DFT results

formula & symmetry & system & theory & remark & result \\
\hline
NbRuMo & P3m1 & - & PBEsol & - & K0 257 GPa \\
Sr2LaFeO6 & Fm-3m & - & r2SCAN & not the ground state & atomic volume 14.1 Å³/atom \\
FeSi & R-3m & - & r2SCAN & - & atomic volume 10.2 Å³/atom \\
Ba2LaNbO6 & I4/m & under uniaxial strain of -0.8% in the [100] direction & HSE06 & - & frequency of the lowest Γ-point optical mode (negative values denote imaginary frequencies) -54.68 cm^-1 \\
Li2BaGeSe2S2 & Fmm2 & - & HSE06 & without LO-TO splitting & highest phonon wavenumber at q = 0 (without LO–TO splitting) 395 cm^-1 \\
kesterite Cu2ZnSnSe4 & I-4 & shear strain of +3% between the [110] and [001] directions & r2SCAN & - & energy relative to the unstrained structure 2.430 meV atom⁻¹; τ_shear 1.120 GPa \\
AlClIBr & P1 & - & vdW-DF3-opt1 & - & atomic volume 28.3 Å³/atom \\
CaAg5Ga & I-4m2 & - & HSE06 & - & theoretical band-gap energy 0.00 eV \\